Calculated properties

DD-PBE0 run on substitutional H on an O site in amorphous indium tin oxide (In/Sn = 5/1), mean over sites (remark: a learned potential made the glass; not checked against measurements) finished: reaction energy per H atom for vacancy filling by H₂ gas (negative if favourable), vacancy charge 0 empty and +1 filled, E_F at the conduction band minimum = -0.66 eV, reaction energy per H atom for vacancy filling by H₂ gas (negative if favourable), vacancy charge +2 empty and +1 filled, E_F at the conduction band minimum = 0.12 eV